Calculated properties

aluminium diboride in P6/mmm was studied in r2SCAN meta-GGA, where its density of states within about 0.4 eV of the Fermi level equals 0.117 states/eV per atom, its Drude plasma energy (mean over directions) equals 9.170 eV, its Drude plasma energy (in the basal plane) equals 8.438 eV, its Drude plasma energy (along c) equals 10.48 eV, its resistivity times mean free path, ρλ (mean over directions) equals 9.210 10⁻¹⁶ Ω m² and its resistivity times mean free path, ρλ (in the basal plane) equals 11.17 10⁻¹⁶ Ω m².
Within MACE-MPA-0+D3(BJ) (machine-learned potential), Au1 O2 Sc1 in R3̄m ((0001) biaxial strain, ε = +1%) is found to have a volume of 14.0 Å³/atom.
Ag2 Au1 Ca1 Y2 in I4mm was studied in MACE-MPA-0 (machine-learned potential) (remark: without LO-TO splitting), where its top optical phonon equals 169 cm-1.
GdScO3 in Pnma was studied in LDA+U, where its net moment equals 1.40 μB/atom.
C6N4 in P21/c (at 1 GPa) was studied in rVV10, where its lowest optical phonon at the zone centre (negative if imaginary) equals 49.52 cm⁻¹.
Within EAM (force field), Ni1 Pt3 Ta6 in Amm2 ((100) biaxial strain, ε = +1.5%) (remark: without LO-TO splitting) is found to have a top optical phonon of 175 cm-1.
Hf1 Mo1 Ta2 in P4/mmm (fixed TiTa₂Mo cell) was studied in GGA-PBEsol, where its phonon-limited resistivity at 300 K equals 18.6 μΩ cm.
Mo5 Ta4 W3 in Imm2 was studied in AM05, where its density of states within about 0.4 eV of the Fermi level equals 0.513 states/eV per atom.
ZrTiSe4 in P2/m (-3% uniaxial strain along [010]) was studied in r²SCAN+D3(BJ), where its theoretical band gap equals 0.00 eV.
Within HSE06 hybrid DFT, SiGe5N8 in Cc is found to have a volume of 12.0 Å³/atom.
Within DFT-LDA, Al3 Co2 Pd1 in P3̄m1 (remark: doubtful) is found to have an energy of formation of -0.67 eV/atom.
Within GGA-PBEsol, Cs6Te2SeS in P3 (remark: without LO-TO splitting) is found to have a top optical phonon of 362 cm-1.